{"compound": "rhombohedral SrCaRh3O8", "space_group": "R3m", "method": "DFT-PBEsol", "average volume per atom [Å³/atom]": 13.0}
{"compound": "In3AlN2P2", "space_group": "P3m1", "method": "DFT-PBE", "DOS within ~0.2 eV of E_F [states/eV per atom]": 0.138}
{"compound": "rhombohedral GaB3As4", "space_group": "R3m", "method": "DFT-PBE", "DOS within ~0.2 eV of E_F [states/eV per atom]": 0.054}
{"compound": "hexagonal SiO2", "space_group": "P6222", "method": "DFT (LDA)", "effective mass of electrons [mₑ]": 0.53, "expt.": "SiO2 (amorphous): electron mass = 0.5 m_e (film, tunnelling effective mass, thermally grown thin oxide, Fowler-Nordheim tunnelling)"}